Simulation summary

| formula | space group | method | remark | highest optical phonon frequency at Γ [cm-1] |
|---|---|---|---|---|
| InAl2P2As | I-4m2 | SCAN | without LO-TO splitting | 432 |